Calculated properties

With r2SCAN-D4/SMD//B3LYP-D4, we obtain for the aqueous cleavage of the Si-Ge bond of SiH(GeH3)(OH)-GeH3 (a cluster model of SiGe) by HF (3 further explicit waters, etchant at 1 mol/L, an alternative to the lowest path found, associative path) (remark: this method missed its lab check; a structure keeps a stray imaginary mode; ωB97M-V's barriers for Ge and SiGe are far above those from measured etch rates) a Gibbs free energy barrier at 25 °C (largest rise from the reactants or any preceding minimum) of 75.1 kJ/mol.

Calculations on the oxidative attack of H₂O₂ on the Ge–Si bond of the GeH(GeH₃)₂–SiH₃ cluster model of SiGe in water (3 additional explicit water molecules, 1 M etchant, single-step oxidation, alternative to the lowest pathway found) with PBE0-D3(BJ)/SMD//B3LYP-D4 (remark: this method missed its lab check; ωB97M-V's barriers for Ge and SiGe are far above those from measured etch rates) yield a Gibbs free energy barrier at 25 °C (largest rise from the reactants or any preceding minimum) of 117.1 kJ/mol.